Calculated properties

[r2SCAN] BaPt5Sn2 (Immm): ⟨q_Bader⟩(Ba) = 1.31 e, ⟨q_Bader⟩(Pt) = -0.60 e, ⟨q_Bader⟩(Sn) = 0.85 e
[r2SCAN] ScTiP (No. 129): ⟨q_Bader⟩(Sc) = 1.46 e, ⟨q_Bader⟩(Ti) = 0.73 e, ⟨q_Bader⟩(P) = -2.19 e
[r2SCAN] CuCrSe2 (R3m): ⟨q_Bader⟩(Cu) = 0.44 e, ⟨q_Bader⟩(Cr) = 1.24 e, ⟨q_Bader⟩(Se) = -0.84 e
[r2SCAN] Y2SCl4 (C2/c): ⟨q_Bader⟩(Y) = 2.16 e, ⟨q_Bader⟩(S) = -1.29 e, ⟨q_Bader⟩(Cl) = -0.76 e
[r2SCAN+rVV10] C₂₂H₈F₁₄N₂O₄ (No. 2): ⟨q_Bader⟩(C) = 0.70 e, ⟨q_Bader⟩(H) = 0.13 e, ⟨q_Bader⟩(O) = -1.18 e, ⟨q_Bader⟩(N) = -1.25 e, ⟨q_Bader⟩(F) = -0.66 e
[r2SCAN] Ta₃Cr₈Si₈ (No. 62): ⟨q_Bader⟩(Ta) = 0.98 e, ⟨q_Bader⟩(Cr) = 0.51 e, ⟨q_Bader⟩(Si) = -0.87 e
[r2SCAN] ScZr₂Al (No. 63): ⟨q_Bader⟩(Sc) = 1.19 e, ⟨q_Bader⟩(Zr) = 0.16 e, ⟨q_Bader⟩(Al) = -1.52 e
[r2SCAN+rVV10] TiNiBi (Pmma): ⟨q_Bader⟩(Ti) = 1.38 e, ⟨q_Bader⟩(Ni) = -1.05 e, ⟨q_Bader⟩(Bi) = -0.33 e
[r2SCAN] LiMn3S6 (C2/m): ⟨q_Bader⟩(Li) = 0.90 e, ⟨q_Bader⟩(Mn) = 1.36 e, ⟨q_Bader⟩(S) = -0.83 e
[r2SCAN] KAgTeF₆ (No. 143): ⟨q_Bader⟩(K) = 0.91 e, ⟨q_Bader⟩(Ag) = 0.78 e, ⟨q_Bader⟩(Te) = 2.76 e, ⟨q_Bader⟩(F) = -0.74 e
[r2SCAN] LiCu2Se2 (P-3m1): ⟨q_Bader⟩(Li) = 0.90 e, ⟨q_Bader⟩(Cu) = 0.44 e, ⟨q_Bader⟩(Se) = -0.89 e
[r2SCAN] Ta₃V₈Al (No. 160): ⟨q_Bader⟩(Ta) = 0.20 e, ⟨q_Bader⟩(V) = -0.09 e, ⟨q_Bader⟩(Al) = 0.10 e
[r2SCAN+rVV10] RbBa₄P₃O (No. 140): ⟨q_Bader⟩(Rb) = 0.68 e, ⟨q_Bader⟩(Ba) = 1.32 e, ⟨q_Bader⟩(P) = -1.51 e, ⟨q_Bader⟩(O) = -1.43 e
[r2SCAN+U] CaMgNp₂O₈ (No. 65): ⟨q_Bader⟩(Ca) = 1.62 e, ⟨q_Bader⟩(Mg) = 1.78 e, ⟨q_Bader⟩(Np) = 2.85 e, ⟨q_Bader⟩(O) = -1.14 e
[r2SCAN] Mg₂Rh₄Ga₃ (No. 12): ⟨q_Bader⟩(Mg) = 1.60 e, ⟨q_Bader⟩(Rh) = -1.06 e, ⟨q_Bader⟩(Ga) = 0.34 e
[r2SCAN+rVV10] BaSrPb₂I₈ (No. 10): ⟨q_Bader⟩(Ba) = 1.51 e, ⟨q_Bader⟩(Sr) = 1.55 e, ⟨q_Bader⟩(Pb) = 1.06 e, ⟨q_Bader⟩(I) = -0.65 e